Calculated properties

- a-InGaZnO4 (cooling rate 3 K/ps), Ga atom (bonded to 4 O; 3.60 Å from the defect) at an O vacancy holding one H (charge -1; as H on metal; the missing O was bonded to 1 In and 2 Ga; nearest metals Ga at 1.6 Å, In at 1.6 Å, Ga at 2.2 Å, In at 3.1 Å and Ga at 3.6 Å): HSE06 on r2SCAN geometries (remark: such values missed their lab check; a learned potential made the glass; metals trap two of the electrons, and in HSE06 such forms are almost never as stable as charge +1) C_Q(⁷¹Ga) 11.2 MHz
- amorphous Ga2O3 (a-Ga2O3), Ga atom (bonded to 4 O at 1.83 to 1.90 Å) (the higher in coupling of 2 such), quenched sample no. 1, free of defects: r2SCAN with semicore states (remark: such values missed their lab check; a learned potential made the glass) C_Q(⁷¹Ga) -22.2 MHz
- amorphous In-Ga-Zn oxide (In:Ga:Zn = 2:2:1), Ga atom (bonded to 4 O; 2.80 Å from the defect) at interstitial H (charge -1; as a hydroxyl; nearest metals Zn at 2.5 Å, Ga at 2.5 Å, In at 2.7 Å, Ga at 2.8 Å and Ga at 2.8 Å): HSE06 on r2SCAN geometries (remark: such values missed their lab check; a learned potential made the glass; metals trap two of the electrons, and in HSE06 such forms are almost never as stable as charge +1) C_Q(⁷¹Ga) -19.4 MHz
- amorphous indium gallium oxide with an atomic In:Ga ratio of 1:2, Ga atom (bonded to 5 O at 1.88 to 2.11 Å), quenched sample no. 2, free of defects: r2SCAN (remark: such values missed their lab check; a learned potential made the glass) C_Q(⁷¹Ga) 20.6 MHz, quadrupolar asymmetry parameter η_Q 0.64
- amorphous gallium zinc oxide with an atomic Ga:Zn ratio of 2:1, Ga atom (bonded to 5 O at 1.86 to 1.97 Å), quenched sample no. 2, free of defects: r2SCAN (remark: such values missed their lab check; a learned potential made the glass) C_Q(⁷¹Ga) 15.1 MHz, quadrupolar asymmetry parameter η_Q 0.88
- amorphous In-Ga-Zn oxide (In:Ga:Zn = 2:1:2), Ga atom (bonded to 4 O; 3.70 Å from the defect) at interstitial H (charge -1; as H on metal; nearest metals Ga at 1.7 Å, In at 1.9 Å, In at 3.0 Å, Ga at 3.0 Å and In at 3.2 Å): HSE06 on r2SCAN geometries (remark: such values missed their lab check; a learned potential made the glass; usually not the lowest form at this charge) C_Q(⁷¹Ga) 21.5 MHz
- amorphous Ga-Zn oxide (Ga:Zn = 5:1), Ga atom (bonded to 5 O; 3.30 Å from the defect) at an O vacancy holding two H (charge 0; as two H on metals; the missing O was bonded to 2 Ga and 2 Zn; nearest metals Zn at 1.8 Å, Ga at 2.0 Å, Ga at 2.1 Å, Zn at 2.3 Å and Ga at 3.3 Å): HSE06 on r2SCAN geometries (remark: such values missed their lab check; a learned potential made the glass) C_Q(⁷¹Ga) 14.5 MHz
- amorphous indium gallium oxide with an atomic In:Ga ratio of 3:1, Ga atom (bonded to 5 O at 1.92 to 2.10 Å), quenched sample no. 4, free of defects: r2SCAN with semicore states (remark: such values missed their lab check; a learned potential made the glass) C_Q(⁷¹Ga) 12.5 MHz
- amorphous In-Ga-Zn oxide (In:Ga:Zn = 4:2:3), Ga atom (bonded to 4 O; to 5 O without the defect; 2.05 Å from the defect) at an O vacancy (charge +2; the missing O was bonded to 2 In, 1 Ga and 1 Zn; nearest metals Ga at 2.0 Å, In at 2.1 Å, In at 2.5 Å, Zn at 2.6 Å and Zn at 3.2 Å): LAK on r2SCAN geometries (remark: such values missed their lab check; a learned potential made the glass) C_Q(⁷¹Ga) 15.4 MHz
- amorphous indium gallium oxide with an atomic In:Ga ratio of 1:5, Ga atom (bonded to 4 O; to 5 O without the defect; 2.22 Å from the defect) at an O vacancy holding two H (charge +2; as one H on metal and a hydroxyl; the missing O was bonded to 3 Ga; nearest metals Ga at 2.0 Å, Ga at 2.2 Å, Ga at 2.6 Å, Ga at 3.2 Å and Ga at 3.4 Å): HSE06 on r2SCAN geometries (remark: such values missed their lab check; a learned potential made the glass) C_Q(⁷¹Ga) -23.7 MHz
- amorphous oxide with a metal composition of In:Ga:Zn = 1:2:1, Ga atom (bonded to 4 O; 3.44 Å from the defect) at an O vacancy holding one H (charge -1; as H on metal; the missing O was bonded to 1 In, 2 Ga and 1 Zn; nearest metals Ga at 1.6 Å, In at 1.8 Å, Ga at 2.1 Å, Zn at 2.6 Å and Zn at 3.6 Å): HSE06 on r2SCAN geometries (remark: such values missed their lab check; a learned potential made the glass; metals trap two of the electrons, and in HSE06 such forms are almost never as stable as charge +1) C_Q(⁷¹Ga) -25.1 MHz
- amorphous indium gallium oxide with an atomic In:Ga ratio of 1:1, Ga atom (bonded to 4 O; 2.70 Å from the defect) at interstitial H (charge -1; as H on metal; nearest metals Ga at 1.7 Å, In at 2.0 Å, Ga at 2.7 Å, In at 3.3 Å and In at 3.3 Å): r2SCAN (remark: such values missed their lab check; a learned potential made the glass; usually not the lowest form at this charge; the sign means little, as η is near 1) C_Q(⁷¹Ga) 22.3 MHz, quadrupolar asymmetry parameter η_Q 0.97
- amorphous oxide with a metal composition of In:Ga:Zn = 1:1:4, Ga atom (bonded to 4 O at 1.84 to 1.87 Å), quenched sample no. 4, free of defects: LAK on r2SCAN geometries (remark: such values missed their lab check; a learned potential made the glass) C_Q(⁷¹Ga) 8.2 MHz
- amorphous oxide with a metal composition of In:Ga:Zn = 3:1:2, Ga atom (bonded to 5 O; 2.67 Å from the defect) at interstitial H (charge +1; as a hydroxyl; nearest metals In at 2.5 Å, Zn at 2.5 Å, Zn at 2.5 Å, Ga at 2.7 Å and Ga at 3.0 Å): r2SCAN (remark: such values missed their lab check; a learned potential made the glass) C_Q(⁷¹Ga) 23.8 MHz, quadrupolar asymmetry parameter η_Q 0.86
- amorphous oxide with a metal composition of In:Ga:Zn = 1:3:2, Ga atom (bonded to 5 O; 2.54 Å from the defect) at an O vacancy holding two H (charge +2; as one H on metal and a hydroxyl; the missing O was bonded to 1 Ga and 3 Zn; nearest metals Ga at 1.7 Å, Zn at 2.1 Å, Zn at 2.2 Å, Zn at 2.7 Å and Ga at 3.0 Å): LAK on r2SCAN geometries (remark: such values missed their lab check; a learned potential made the glass; includes a lasting rearrangement of the glass) C_Q(⁷¹Ga) 19.0 MHz
- amorphous oxide with a metal composition of In:Ga:Zn = 5:1:6, Ga atom (with a share of the trapped electrons; neighbours O at 1.82, 1.91, 2.02 and 2.03 Å; nearest metal In at 2.85 Å; 1.67 Å from the defect) at an O vacancy (charge 0; the missing O was bonded to 1 In, 1 Ga and 2 Zn; nearest metals Ga at 1.7 Å, In at 1.8 Å, Zn at 1.9 Å, Zn at 2.8 Å and Zn at 2.9 Å): HSE06 on r2SCAN geometries (remark: such values missed their lab check; a learned potential made the glass) C_Q(⁷¹Ga) -10.4 MHz, quadrupolar asymmetry parameter η_Q 0.56
- amorphous oxide with a metal composition of In:Ga:Zn = 1:1:2, Ga atom (with a share of the trapped electrons; neighbours O at 1.86, 1.93 and 1.99 Å; nearest metal Zn at 2.39 Å; 4.5 Å from the defect) at an O vacancy holding one H (charge -1; as H on metal; the missing O was bonded to 1 Ga and 2 Zn; nearest metals Zn at 1.6 Å, Zn at 1.9 Å, Ga at 2.0 Å, Zn at 2.9 Å and Ga at 3.3 Å): HSE06 on r2SCAN geometries (remark: such values missed their lab check; a learned potential made the glass; it may ionize in a larger cell; metals trap two of the electrons, and in HSE06 such forms are almost never as stable as charge +1) C_Q(⁷¹Ga) -29.4 MHz, quadrupolar asymmetry parameter η_Q 0.29
- amorphous oxide with a metal composition of In:Ga:Zn = 2:1:1, Ga atom (bonded to 4 O; 3.26 Å from the defect) at an O vacancy holding two H (charge +2; as one H on metal and a hydroxyl; the missing O was bonded to 1 In, 1 Ga and 2 Zn; nearest metals In at 1.8 Å, Zn at 2.0 Å, Zn at 2.2 Å, Ga at 2.4 Å and Zn at 3.6 Å): r2SCAN (remark: such values missed their lab check; a learned potential made the glass; the sign means little, as η is near 1) C_Q(⁷¹Ga) -16.8 MHz, quadrupolar asymmetry parameter η_Q 0.98
- amorphous Ga-Zn oxide (Ga:Zn = 1:1), Ga atom (with a share of the trapped electrons; neighbours O at 1.87, 1.90 and 1.94 Å; nearest metal Ga at 2.38 Å; 2.24 Å from the defect) at interstitial H (charge -1; as a hydroxyl; nearest metals Ga at 2.2 Å, Ga at 2.4 Å, Zn at 2.4 Å, Zn at 2.6 Å and Zn at 2.7 Å): HSE06 on r2SCAN geometries (remark: such values missed their lab check; a learned potential made the glass; metals trap two of the electrons, and in HSE06 such forms are almost never as stable as charge +1; includes a lasting rearrangement of the glass) C_Q(⁷¹Ga) -20.5 MHz, quadrupolar asymmetry parameter η_Q 0.47
- amorphous oxide with a metal composition of In:Ga:Zn = 1:4:1, Ga atom (bonded to 4 O; 3.21 Å from the defect) at interstitial H (charge +1; as a hydroxyl; nearest metals Ga at 2.5 Å, In at 2.7 Å, Ga at 2.8 Å, In at 3.1 Å and Ga at 3.2 Å): HSE06 on r2SCAN geometries (remark: such values missed their lab check; a learned potential made the glass; the sign means little, as η is near 1) C_Q(⁷¹Ga) -14.6 MHz